crystal  symmetry  system  method  result
CoNbTa  Fmmm, no. 69  (110)-oriented surface, 6.4 Å thin film  DFT-HSE06  vacuum work function 4.19 eV
TiHf2Se2Te4  -  Bi_Te defect (next to 3 Hf) in a sheet, 1 out of 12  r²SCAN+D3(BJ)-ATM  ΔE_sub 1.90 eV